Calculated properties

DD-RSH-CAM run on cubic Sc₂O₃ in No. 206, Kᵢ defect (remark: the carriers may be the host's own; a lower state may be missing; the host's gap may be too wide; this method missed its lab check) finished: (+/0) charge transition level above the VBM = 5.86 eV, (+/0) charge transition level below the CBM = 1.42 eV
rev-vdW-DF2//r²SCAN+rVV10 run on NiAl(110) with 4.3 Br per nm² on the terrace, etch step *NiBr + *Br → NiBr2(g) (the Ni is an adatom, and takes Br from the terrace), lateral cell area of 0.92 nm² (remark: not checked against measurements; a structure isn't fully relaxed) finished: activation energy = 0.14 eV, reverse reaction barrier with the products still adsorbed = 0.09 eV